DFT-r2SCAN predicts that Au$_5$Ge$_2$La (Immm, #71) has a calculated band gap of 0.0 eV.
DFT-HSE06 gives Cl$_5$FeLiNa (C2/c, #15) a calculated band gap of 2.8 eV.